| Compound | Space group | Functional | Result |
|---|---|---|---|
| tetragonal Pt3Ag | P4/mmm, No. 123 | DFT-r2SCAN | average Bader charge of Pt -0.08 e; average Bader charge of Ag 0.24 e |
| orthorhombic La3NiGe2 | Pnma, No. 62 | DFT-r2SCAN | average Bader charge of La 1.31 e; average Bader charge of Ni -0.79 e; average Bader charge of Ge -1.57 e |
| tetragonal Ca2ZnAl | P4/mmm, No. 123 | DFT-r2SCAN | average Bader charge of Ca 1.28 e; average Bader charge of Zn -1.10 e; average Bader charge of Al -1.47 e |
| KNi3AlSi3O10(OH)2 | P1 | r2SCAN+U | average Bader charge of K 0.90 e; average Bader charge of Ni 1.37 e; average Bader charge of Al 2.57 e; average Bader charge of H 0.55 e; average Bader charge of Si 3.33 e; average Bader charge of O -1.55 e |
| trigonal NaSrCeBr6 | P-31c, No. 163 | r2SCAN+U | average Bader charge of Na 0.88 e; average Bader charge of Sr 1.63 e; average Bader charge of Ce 2.01 e; average Bader charge of Br -0.75 e |
| K2CaPu3O12 | P-1 | r2SCAN+U | average Bader charge of K 0.90 e; average Bader charge of Ca 1.65 e; average Bader charge of Pu 2.76 e; average Bader charge of O -0.98 e |
| rhombohedral Hf5Al2C3 | R-3m, No. 166 | DFT-r2SCAN | average Bader charge of Hf 1.68 e; average Bader charge of Al -0.90 e; average Bader charge of C -2.20 e |
| tetragonal Ta2Rh2InSb | I-42d, No. 122 | DFT-r2SCAN | average Bader charge of Ta 1.37 e; average Bader charge of Rh -1.43 e; average Bader charge of In 0.15 e; average Bader charge of Sb -0.04 e |
| monoclinic Ir2In9 | P2_1/c, No. 14 | DFT-r2SCAN | average Bader charge of Ir -1.30 e; average Bader charge of In 0.29 e |
| monoclinic RbSi3BO8 | C2, No. 5 | DFT-r2SCAN | average Bader charge of Rb 0.90 e; average Bader charge of Si 3.35 e; average Bader charge of B 2.47 e; average Bader charge of O -1.68 e |
| Ca2PdGa | P21/m | DFT-r2SCAN | average Bader charge of Ca 1.34 e; average Bader charge of Pd -1.65 e; average Bader charge of Ga -1.03 e |
| monoclinic Cs2Hg2P2Se6 | C2/m, No. 12 | r2SCAN+rVV10 | average Bader charge of Cs 0.81 e; average Bader charge of Hg 0.23 e; average Bader charge of P 0.42 e; average Bader charge of Se -0.49 e |
| YPuO4 | P4/mmm | r2SCAN+U | average Bader charge of Y 2.27 e; average Bader charge of Pu 2.64 e; average Bader charge of O -1.23 e |
| tetragonal La5AuTe4 | I4/m, No. 87 | r2SCAN+rVV10 | average Bader charge of La 1.53 e; average Bader charge of Au -1.96 e; average Bader charge of Te -1.42 e |
| monoclinic LiInGaCl5 | C2/c, No. 15 | r2SCAN+rVV10 | average Bader charge of Li 0.92 e; average Bader charge of In 0.81 e; average Bader charge of Ga 1.66 e; average Bader charge of Cl -0.68 e |
| tetragonal Ni2Sc3B2N3 | I4/mmm, No. 139 | DFT-r2SCAN | average Bader charge of Ni -0.18 e; average Bader charge of Sc 1.84 e; average Bader charge of B 0.50 e; average Bader charge of N -2.05 e |